DFT results

Formula & Space group & Functional & Calculated band gap [eV] \\
\hline
SrInSe2 & P1 & r2SCAN+rVV10 & 1.41 \\